{"formula": "ZrPt5As", "sg": "P4/mmm", "case": "Ga substituting for As, 1 in 4", "xc": "PET-OMat-S (machine-learned potential)", "substitutional energy [eV]": -1.04}
{"formula": "rhombohedral β-CuCNS", "case": "Sn atom occupying a Cu lattice site, 1 out of 8", "xc": "r²SCAN", "remark": "doubtful: differences from other cells or methods may come from unequal k-meshes, smearings or other settings", "largest single-site spin moment (m_max) [μB]": 0.116}